DFT results

Task: estimate the r²SCAN+rVV10 result for GaPbF₇ in P2₁/c, monoclinic.
Answer: bulk modulus 65 GPa